First-principles data

We ran r2SCAN on a Se_C center in cubic niobium monocarbide (1 out of 16) and found that its DOS within ~0.4 eV of E_F is 0.319 states/eV per atom.